{"formula": "ZrSnSe3Te", "case": "sheet, -1.5% biaxial strain in its plane", "xc": "DFT-PBEsol", "remark": "doubtful", "workfunction [eV]": 5.34}
{"formula": "SnSSe", "case": "sheet, cell parameters taken from WSSe", "xc": "DFT (r2SCAN)", "remark": "doubtful", "workfunction [eV]": 5.47}
{"formula": "titanium(III) oxychloride (TiOCl)", "case": "sheet", "xc": "HSEsol", "remark": "doubtful: this k-mesh is coarse for a metal", "workfunction [eV]": 5.10}
{"formula": "Re₂SSe₃", "case": "sheet", "xc": "WC", "remark": "doubtful", "workfunction [eV]": 4.39}
{"formula": "TaW₂S₅Se", "case": "sheet", "xc": "DFT-PBE", "remark": "doubtful", "workfunction [eV]": 5.44}
{"formula": "Ta₃Se₄S₂", "case": "sheet, cell parameters taken from Pt₃Se₄S₂", "xc": "DFT-PBE", "workfunction [eV]": 5.20}
{"formula": "vanadium diselenide (VSe₂)", "case": "sheet", "xc": "DFT-PBE", "workfunction [eV]": 4.99}
{"formula": "Hf₂S₂SeTe", "case": "sheet, under an in-plane biaxial strain of -1.2%", "xc": "DFT-PBEsol", "remark": "doubtful", "workfunction [eV]": 4.98}
{"formula": "Ta3NbS8", "case": "sheet, +1% biaxial strain in its plane", "xc": "DFT (r2SCAN)", "workfunction [eV]": 6.12}
{"formula": "manganese bismuth indium telluride MnBiInTe₄", "case": "sheet", "xc": "RPBE", "remark": "doubtful", "workfunction [eV]": 4.85}
{"formula": "NaGaSSe", "case": "sheet", "xc": "PBEsol+D3(BJ)", "remark": "doubtful", "workfunction [eV]": 6.36}
{"formula": "CuSnO2", "case": "sheet", "xc": "PBE+D3(BJ)+U", "remark": "doubtful", "workfunction [eV]": 5.32}
{"formula": "PdTaNbS6", "case": "sheet, +3% uniaxial strain along a shortest lattice vector", "xc": "DFT-PBE", "workfunction [eV]": 5.71}
{"formula": "HfSTe", "case": "sheet, +1% biaxial strain in its plane", "xc": "DFT (LDA)", "remark": "doubtful", "workfunction [eV]": 4.89}
{"formula": "nickel selenide (NiSe)", "case": "sheet, under an in-plane biaxial strain of +1%", "xc": "DFT-PBE", "workfunction [eV]": 4.57}
{"formula": "niobium disulfide (NbS₂)", "case": "sheet", "xc": "AM05", "workfunction [eV]": 6.08}
{"formula": "GeSSe", "case": "sheet", "xc": "DFT-PBEsol", "remark": "doubtful", "workfunction [eV]": 5.89}
{"formula": "titanium ditelluride (TiTe₂)", "case": "sheet", "xc": "DFT-PBEsol", "remark": "doubtful", "workfunction [eV]": 4.85}
{"formula": "tantalum tin sulfide TaSnS₄", "case": "sheet", "xc": "DFT (r2SCAN)", "workfunction [eV]": 5.60}
{"formula": "molybdenum rhenium sulfide MoReS₄", "case": "sheet", "xc": "DFT (r2SCAN)", "workfunction [eV]": 4.61}
{"formula": "tantalum tin selenide Ta₃SnSe₈", "case": "sheet, cell parameters taken from Ti₃SnSe₈", "xc": "DFT-PBEsol", "workfunction [eV]": 4.83}
{"formula": "HfSeTe", "case": "sheet", "xc": "DFT (r2SCAN)", "workfunction [eV]": 4.88}
{"formula": "Hf2ZrSnSe8", "case": "sheet", "xc": "DFT-PBEsol", "workfunction [eV]": 5.67}
{"formula": "Nb₂S₃Se", "case": "sheet, under an in-plane biaxial strain of +2.4%", "xc": "DFT (r2SCAN)", "remark": "doubtful", "workfunction [eV]": 6.14}